{"compound": "a-Ta2O5 slab with 4.7 surface OH per nm²", "system": "reaction O-H* + MoO2Cl2 → O-MoOCl2(OH)* at a full inhibitor layer of butylphosphonic acid (bound by BuPO3H2 + OH* → PC4H10O3* + H2O; 4.7 per nm²), less one molecule per cell,, A = 1.27 nm² per cell", "method": "ωB97M-V//r2SCAN+rVV10", "remark": "not checked against measurements; a surface atom is drawn up, over an unknown barrier; an unconfirmed saddle; one patch of a glass that a learned potential made; the reference layer relaxed to a lower form; the slab has a lower form", "ΔE_TS (vs. separated reactants) [eV]": 1.27, "activation barrier from the adsorbed state [eV]": 2.57, "change in transition-state energy on inhibition, inhibited minus uninhibited, most favourable site on each surface [eV]": 2.63}
{"compound": "a-HfO2 slab with 6.7 surface OH per nm²", "system": "reaction O-H* + HfCl4 → O-HfCl3* + HCl at a full inhibitor layer of aniline (bound by aniline + OH* → C6H6N* + H2O; 4.2 per nm²), less one molecule per cell,, A = 1.19 nm² per cell", "method": "optB88-vdW//r2SCAN+rVV10", "remark": "not checked against measurements; from a constrained structure, not a true saddle; one patch of a glass that a learned potential made; the top may be a constrained point on the way into the layer", "ΔE_TS (vs. separated reactants) [eV]": -0.53, "change in transition-state energy on inhibition, inhibited minus uninhibited, most favourable site on each surface [eV]": 0.96}
{"compound": "clean (100)-oriented TiN surface", "system": "reaction Ru(EtCp)2 → C14H17Ru* + H* (by C-H scission, on the surface's metal atoms; Ru(EtCp)2 = bis(ethylcyclopentadienyl)ruthenium) at a full inhibitor layer of hexamethyldisilazane (bound by SiMe3(NHSiMe3) → Si2C6H18N* + ½ H2; 1.7 per nm²), A = 1.78 nm² per cell", "method": "rev-vdW-DF2//r2SCAN+rVV10", "remark": "not checked against measurements; its electronic state is in doubt", "ΔE_TS (vs. separated reactants) [eV]": 1.63, "activation barrier from the adsorbed state [eV]": 2.52, "change in transition-state energy on inhibition, inhibited minus uninhibited, most favourable site on each surface [eV]": 1.14, "reaction energy with the products still adsorbed, referenced to the separated reactants [eV]": 1.04}
{"compound": "fluorinated (110) surface of rutile SnO2 bearing 9.3 F atoms per nm²", "system": "ligand transfer F* + AlCl(CH3)2 → CH3* + AlFCl(CH3), which hands CH3 to a top Sn atom (originally bonded to 5 O and 1 F), surface area of 1.29 nm² per cell", "method": "RPBE//r2SCAN+rVV10", "remark": "r2SCAN+rVV10 missed its lab check on barriers; a barrierless path may exist; a higher saddle may lie on the way; a lower path may exist; much of the barrier may be the way back from a partly reacted state; other bonds change too; sensitive to the slab's thickness; the path was followed in a higher electronic state", "apparent activation barrier relative to the separated reactants [eV]": 0.66, "transition-state energy relative to the adsorbed products [eV]": 1.64}
{"compound": "NH2/NH-terminated amorphous Si3N4 (4.3 NH2/nm², 4.3 NH/nm²)", "system": "reaction N-H* + MoCl5 → N-MoCl4* + HCl at a full inhibitor layer of dichlorodimethylsilane (bound by SiMe2Cl2 + H* → SiC2H6Cl* + HCl; 2.6 per nm²), less one molecule per cell,, A = 1.16 nm² per cell", "method": "optB88-vdW//r2SCAN+rVV10", "remark": "not checked against measurements; its edge-sharing tetrahedra may be unusually reactive; one patch of a glass that a learned potential made; the slab has a lower form", "ΔE_TS (vs. separated reactants) [eV]": -0.16, "activation barrier from the adsorbed state [eV]": 1.15, "change in transition-state energy on inhibition, inhibited minus uninhibited, most favourable site on each surface [eV]": 0.86, "reaction energy with the products still adsorbed, referenced to the separated reactants [eV]": -1.19, "ΔE_rxn (separated reactants → separated products) [eV]": -0.79}
{"compound": "hydrogenated amorphous silicon carbide (a-SiC:H, 42 at.% H, Si40C44H60 cell)", "system": "reaction Si-Si + HF → Si-F + H-Si of one molecule with one Si-Si bond, at one 2.49 Å bond picked for a low product, with the attacked Si bonded to 1 H, 2 C and 1 Si, and the leaving Si to 3 C and 1 Si at angles of 98°, 107° and 135° to the bond", "method": "r2SCAN on r2SCAN+rVV10 geometries", "remark": "barely checked against measurements; the glass is a bond-switching model; probably about 0.2 eV too low, to judge by coupled cluster on molecules", "transition-state energy relative to the gas-phase molecule and pristine glass [eV]": 1.76, "activation energy relative to the molecule's lowest-energy state next to the bond [eV]": 1.97}
{"compound": "bare Ru(0001) slab", "system": "reaction SiH3(NiPr2) → SiH3* + NiPr2* (SiH3(NiPr2) = (diisopropylamino)silane) at a full inhibitor layer of butanethiol (bound by BuSH → C4H9S* + ½ H2; 5.7 per nm²), A = 1.57 nm² per cell", "method": "optB88-vdW//r2SCAN+rVV10", "remark": "not checked against measurements; from a constrained structure, not a true saddle; the inhibitors move aside, over an unknown barrier", "ΔE_TS (vs. separated reactants) [eV]": 5.25, "activation barrier from the adsorbed state [eV]": 5.77, "change in transition-state energy on inhibition, inhibited minus uninhibited, most favourable site on each surface [eV]": 7.42}
{"compound": "Al2SiO5 glass", "system": "reaction Si-O + HF → Si-F + H-O of one molecule with one Si-O bond, attack at Si with 4 O nearest neighbors, breaking a typical 1.7 Å bond to O, which has 2 Si and 1 Al neighbors and bond angles of 92° and 139° with that bond", "method": "r2SCAN+rVV10", "remark": "barely checked against measurements; a learned potential made the glass; other bonds change too; probably about 0.2 eV too low, to judge by coupled cluster on molecules; the search is unsure in glasses with a metal; includes a lasting rearrangement of the glass", "transition-state energy relative to the gas-phase molecule and pristine glass [eV]": 1.02}
{"compound": "a-SiO2 slab with 4.1 surface OH per nm²", "system": "reaction [C2H3O2]* + Mo(PhEt)2 → [C2H3O2]Mo(PhEt)* + PhEt (Mo(PhEt)2 = bis(ethylbenzene)molybdenum) at a full inhibitor layer of acetic acid (bound by AcOH + OH* → C2H3O2* + H2O; 3.4 per nm²), A = 1.45 nm² per cell", "method": "rev-vdW-DF2//r2SCAN+rVV10", "remark": "not checked against measurements; from a constrained structure, not a true saddle; one patch of a glass that a learned potential made; the slab has a lower form", "ΔE_TS (vs. separated reactants) [eV]": 1.43, "activation barrier from the adsorbed state [eV]": 1.99}
{"compound": "SiOₓ glass (x = 1.5, simulated as Si44O66)", "system": "reaction Si-O + HF → Si-F + H-O of one molecule with one Si-O bond, attack on Si bonded to 3 O and 1 Si at one representative 1.63 Å bond, leaving O bonded to 2 Si, 137° bond angle at that O", "method": "r2SCAN+rVV10", "remark": "barely checked against measurements; the glass is a bond-switching model; probably about 0.2 eV too low, to judge by coupled cluster on molecules", "transition-state energy relative to the gas-phase molecule and pristine glass [eV]": 0.92, "activation energy relative to the molecule's lowest-energy state next to the bond [eV]": 1.50}
{"compound": "hydrogenated a-SiCN containing 39 atom % H (Si36N22C28H54 supercell)", "system": "reaction Si-H + CH3OH → Si-OCH3 + H2 of one molecule with one Si-H bond, mean value for 3 representative bonds", "method": "rev-vdW-DF2 on r2SCAN+rVV10 geometries", "remark": "barely checked against measurements; the glass is a bond-switching model; probably about 0.2 eV too low, to judge by coupled cluster on molecules", "transition-state energy relative to the gas-phase molecule and pristine glass [eV]": 1.37, "activation energy relative to the molecule's lowest-energy state next to the bond [eV]": 1.90}
{"compound": "amorphous carbon-doped silicon oxide (SiCOH) with a methyl/Si molar ratio of unity (represented by Si22C22O33H66)", "system": "reaction Si-O + HBr → Si-Br + H-O of one molecule with one Si-O bond, attack on Si bonded to 3 O and 1 C, cleaving one typical 1.63 Å bond to O that bridges 2 Si at 133°", "method": "rev-vdW-DF2 on r2SCAN+rVV10 geometries", "remark": "barely checked against measurements; the glass is a bond-switching model; probably about 0.2 eV too low, to judge by coupled cluster on molecules", "transition-state energy relative to the gas-phase molecule and pristine glass [eV]": 1.17, "activation energy relative to the molecule's lowest-energy state next to the bond [eV]": 1.10}
{"compound": "bare Cu(111) slab", "system": "reaction [I]* + Hf(NMe2)4 → NMe2* + [I]Hf(NMe2)3 (Hf(NMe2)4 = tetrakis(dimethylamido)hafnium) at a full inhibitor layer of iodoethane (bound by EtI → C2H5* + I*; 2.7 per nm²), less one molecule per cell,, A = 1.48 nm² per cell", "method": "optB88-vdW//r2SCAN+rVV10", "remark": "not checked against measurements", "ΔE_TS (vs. separated reactants) [eV]": -0.03, "activation barrier from the adsorbed state [eV]": 1.18, "reaction energy with the products still adsorbed, referenced to the separated reactants [eV]": -0.40, "ΔE_rxn (separated reactants → separated products) [eV]": 0.60}
{"compound": "amorphous SiO2 with one OH group to six Si (modelled as Si36O75H6)", "system": "reaction Si-O + HF → Si-F + H-O of one molecule with one Si-O bond, mean over 3 typical bonds", "method": "rev-vdW-DF2 on r2SCAN+rVV10 geometries", "remark": "barely checked against measurements; the glass is a bond-switching model; probably about 0.2 eV too low, to judge by coupled cluster on molecules; at some sites the attacked bond doesn't fully break", "transition-state energy relative to the gas-phase molecule and pristine glass [eV]": 0.97, "activation energy relative to the molecule's lowest-energy state next to the bond [eV]": 1.06}
{"compound": "bare Mo(110) slab", "system": "reaction Mo(C6H6)2 → C12H11Mo* + H* (by C-H scission) at a full inhibitor layer of butanethiol (bound by BuSH → C4H9S* + ½ H2; 5.9 per nm²), less one molecule per cell,, A = 1.54 nm² per cell", "method": "rev-vdW-DF2//r2SCAN+rVV10", "remark": "not checked against measurements; a spectator ligand has slipped on or left its metal; a structure isn't fully relaxed", "ΔE_TS (vs. separated reactants) [eV]": 2.83, "change in transition-state energy on inhibition, inhibited minus uninhibited, most favourable site on each surface [eV]": 5.76, "reaction energy with the products still adsorbed, referenced to the separated reactants [eV]": 1.77}
{"compound": "bare Co(0001) slab", "system": "reaction Mo(C6H6)2 → Mo(C6H6)* + C6H6*, A = 0.84 nm² per cell", "method": "optB88-vdW//r2SCAN+rVV10", "remark": "r2SCAN+rVV10 missed its lab check on barriers; a higher saddle may lie on the way; a structure isn't fully relaxed; crowded by its periodic images; the saddle covers only part of the step", "ΔE_TS (vs. separated reactants) [eV]": -1.19}
{"compound": "amorphous Si2N2O", "system": "reaction Si-O + H2O → Si-OH + H-O of one molecule with one Si-O bond, at one 1.63 Å bond picked for a low transition state, with the attacked Si bonded to 3 O and 1 N, and the leaving O to 2 Si at an angle of 122° to the bond", "method": "r2SCAN+rVV10", "remark": "barely checked against measurements; a learned potential made the glass; probably about 0.2 eV too low, to judge by coupled cluster on molecules; the attacked bond doesn't fully break", "transition-state energy relative to the gas-phase molecule and pristine glass [eV]": 0.03, "activation energy relative to the molecule's lowest-energy state next to the bond [eV]": 0.72}
{"compound": "Al2O3 glass", "system": "reaction Al-O + NH3 → Al-NH2 + H-O of one molecule with one Al-O bond, representative scissile bond of 1.77 Å, attacked Al center 4-fold coordinated by O, departing O 3-fold by Al, angled 115° and 118° from that bond", "method": "rev-vdW-DF2 on r2SCAN+rVV10 geometries", "remark": "barely checked against measurements; a learned potential made the glass; other bonds change too; probably about 0.2 eV too low, to judge by coupled cluster on molecules; the search is unsure in glasses with a metal; the attacked bond doesn't fully break; a higher saddle may lie on the way", "transition-state energy relative to the gas-phase molecule and pristine glass [eV]": 2.57}
{"compound": "bare C54-TiSi2(001)", "system": "reaction Hf(NMe2)4 → C8H23HfN4* + H* (by C-H scission; Hf(NMe2)4 = tetrakis(dimethylamido)hafnium) at a full inhibitor layer of acetic acid (bound by AcOH → C2H3O2* + H*; 3.2 per nm²), less one molecule per cell,, 1.57 nm² cell", "method": "rev-vdW-DF2//r2SCAN+rVV10", "remark": "not checked against measurements; the slab has a lower form", "ΔE_TS (vs. separated reactants) [eV]": -0.41, "activation barrier from the adsorbed state [eV]": 1.09, "change in transition-state energy on inhibition, inhibited minus uninhibited, most favourable site on each surface [eV]": 1.84, "reaction energy with the products still adsorbed, referenced to the separated reactants [eV]": -0.55}
{"compound": "amorphous LaAlO3", "system": "reaction La-O + H2O → La-OH + H-O of one molecule with one La-O bond, at one 2.5 Å bond picked for a low transition state, with the attacked La bonded to 6 O, and the leaving O to 1 Al and 3 La at angles of 91°, 111° and 141° to the bond", "method": "rev-vdW-DF2 on r2SCAN+rVV10 geometries", "remark": "barely checked against measurements; a learned potential made the glass; other bonds change too; probably about 0.2 eV too low, to judge by coupled cluster on molecules; the search is unsure in glasses with a metal; the attacked bond doesn't fully break", "transition-state energy relative to the gas-phase molecule and pristine glass [eV]": -0.69}
{"compound": "amorphous Si52N56H16 (a model of Si-rich SiN:H at 13 at.% H concentration)", "system": "reaction Si-N + H2O → Si-OH + H-N of one molecule with one Si-N bond, lowest identified by screening such bonds", "method": "PBE0-D3(BJ) on r2SCAN+rVV10 geometries", "remark": "barely checked against measurements; the glass is a bond-switching model; probably about 0.2 eV too low, to judge by coupled cluster on molecules", "transition-state energy relative to the gas-phase molecule and pristine glass [eV]": -0.15}
{"compound": "bare W(110) slab", "system": "reaction [C5H14NSi]* + MoCp2H2 → H* + [C5H14NSi]MoH(C5H5)2* (MoCp2H2 = bis(cyclopentadienyl)dihydridomolybdenum) at a full inhibitor layer of (dimethylamino)trimethylsilane (bound by SiMe3(NMe2) → SiC5H14N* + ½ H2; 2.0 per nm²), A = 1.48 nm² per cell", "method": "r2SCAN+rVV10", "remark": "not checked against measurements; a structure isn't fully relaxed; from a constrained structure, not a true saddle", "ΔE_TS (vs. separated reactants) [eV]": 3.65, "activation barrier from the adsorbed state [eV]": 4.27}
{"compound": "a-TiO2 slab with 4.1 surface OH per nm²", "system": "reaction O-H* + Ru(tmm)(CO)3 → O-Ru(CO)3(tmm·H)* (Ru(tmm)(CO)3 = tricarbonyl(trimethylenemethane)ruthenium) at a full inhibitor layer of ethanol (bound by EtOH + OH* → C2H5O* + H2O; 4.1 per nm²), less one molecule per cell,, A = 1.46 nm² per cell", "method": "rev-vdW-DF2//r2SCAN+rVV10", "remark": "not checked against measurements; one patch of a glass that a learned potential made", "ΔE_TS (vs. separated reactants) [eV]": 0.96, "activation barrier from the adsorbed state [eV]": 1.48, "change in transition-state energy on inhibition, inhibited minus uninhibited, most favourable site on each surface [eV]": 0.61, "reaction energy with the products still adsorbed, referenced to the separated reactants [eV]": -0.21}
{"compound": "Hf2Si2O5N2 glass", "system": "reaction Si-N + H2O → Si-OH + H-N of one molecule with one Si-N bond, at one 1.69 Å bond picked as typical, with the attacked Si bonded to 3 O and 1 N, and the leaving N to 2 Si and 1 Hf at angles of 121° and 139° to the bond", "method": "r2SCAN+rVV10", "remark": "barely checked against measurements; a learned potential made the glass; probably about 0.2 eV too low, to judge by coupled cluster on molecules; the search is unsure in glasses with a metal; the attacked bond doesn't fully break", "transition-state energy relative to the gas-phase molecule and pristine glass [eV]": 2.01}